DFT results

When the V_N-B_Ga associate in wurtzite GaN (P63mc) (charge +3) is calculated with r2SCAN meta-GGA (remark: such values missed their lab check, which had only other elements), the initial-state chemical shift of the gallium 2p binding energy for one atom 2.9 Å from the centre of the defect, referenced to the perfect lattice is 1.43 eV, the Ga 2p core-electron binding energy shift ΔCEBE referenced to defect-free bulk (initial-state model, mean of 2 atoms at a distance of 3.0 Å from the defect centre) is 2.01 eV, the initial-state chemical shift of the gallium 2p binding energy for one atom 3.1 Å from the centre of the defect, referenced to the perfect lattice is 1.90 eV, the mean Ga 2p BE shift vs. defect-free bulk in the initial-state approximation (2 atoms 3.2 Å from the defect centre, lower-valued of 2 groups at this distance) is 1.12 eV, the gallium 2p initial-state chemical shift in binding energy, referenced to the perfect lattice and averaged over the 2 atoms in the higher-valued of 2 distinct sets lying 3.2 Å from the centre of the defect is 1.17 eV and the Ga 2p core-electron binding energy shift ΔCEBE referenced to defect-free bulk (initial-state model, mean of 2 atoms at a distance of 3.6 Å from the defect centre) is 1.00 eV.